When Zn2SiO4 [I-42d] (ion: H, by: interstitial, directions: 3) is calculated with r2SCAN (on a learned potential's structures, which DFT didn't relax again where its forces were small, with any size correction from that potential's own relaxations), the migration barrier for interstitial H in all three directions is 1.22 eV. When GdVO4 [I41/a, tetragonal] (ion: H, by: interstitial, directions: 3) is calculated with r2SCAN (on a learned potential's structures, which DFT didn't relax again where its forces were small, with any size correction from that potential's own relaxations), the migration barrier for interstitial H in all three directions is 0.55 eV. We ran r2SCAN+U (on a learned potential's structures, which DFT didn't relax again where its forces were small, with any size correction from that potential's own relaxations) on BaMoO3 [P4/mmm, tetragonal] (ion: H, by: interstitial, directions: 3) (remark: here with no correction for the supercell's size) and found that its migration barrier for interstitial H in all three directions is 0.56 eV. When Ca2FeTaO6 [P21/c, monoclinic] (ion: H, by: interstitial, directions: 3) is calculated with r2SCAN+U (on a learned potential's structures, which DFT didn't relax again where its forces were small, with any size correction from that potential's own relaxations), the migration barrier for interstitial H in all three directions is 0.45 eV.